DFT results

## (11-20) TaNbCP surface (P-6m2), 6.1 Å film
PBE results
remark: doubtful: the cells may differ in a second way, such as a distortion that only some of them made, so their differences needn't come from the stated change
mean distance to the nearest neighbour: 2.222 Å
shortest distance between two atoms: 2.038 Å

## PtAu (P-6m2)
r²SCAN results
volume: 16.4 Å³/atom

## Ti3InN4 (Pm-3m), S replacing N (S_N) (next to 6 Ti), 1 in 16
PBEsol results
density of states within about 0.4 eV of the Fermi level: 0.371 states/eV per atom

## ordered Ti0.5Zr0.5N (R-3m), neutral Ti-site vacancy (V_Ti), 28-atom cell, from the pure elements
PBE results
formation energy: 2.88 eV

## K2Pb2PSb (P3m1), (11-20) surface, 4.4 Å film
PBE results
mean distance to the nearest neighbour: 2.926 Å
distance between the film's outermost nuclei: 3.178 Å
shortest distance between two atoms: 2.583 Å

## ZrGe2Si3N8 (R-3m)
PBEsol results
hole mass (harmonic mean over directions): 0.496 m_e
energy of mixing from Ge3Si3N8 and Zr3Si3N8 in the R-3m structure: 86.17 meV/atom

## ordered NiGe0.25Si0.75 (R3), Sb replacing Ge (Sb_Ge), 1 in 4
PBEsol results
density of states within about 0.4 eV of the Fermi level: 0.414 states/eV per atom

## PdAsSe (P213), (110) surface, 12.9 Å film
r²SCAN results
density of states within about 0.2 eV of the Fermi level: 0.386 states/eV per atom

## GaSe, neutral Ga vacancy in a sheet, 32-atom cell, Se-rich
MACE-MPA-0 (machine-learned potential) results
formation energy: 0.69 eV

## Pb3S2Se (P-3m1)
PBEsol results
lowest optical phonon at the zone centre (negative if imaginary): 45.40 cm⁻¹

## B2PSb (P3m1), neutral P interstitial (P_i), 36-atom cell, from the pure elements
PBE results
formation energy: 3.68 eV

## ordered WS0.5Se1.5 (P3m1), neutral W-site vacancy (V_W) (next to 3 S and 3 Se), 24-atom cell
PBE+D3(BJ) results
calculated gap between filled and empty levels: 0.000 eV

## Ga3PAs2 (P3m1)
PBEsol results
volume: 21.8 Å³/atom

## (11-20) PdNi surface (R-3m), 6.7 Å film
PBEsol results
magnetic moment: 0.51 μB/atom

## Zr2CN (R-3m)
PBEsol results
density of states within about 0.2 eV of the Fermi level: 0.252 states/eV per atom
mean Fermi velocity: 8.169 10⁵ m/s

## (100) CoAgSn2 surface (Pmn21), 3.9 Å film
r²SCAN results
work function: 4.03 eV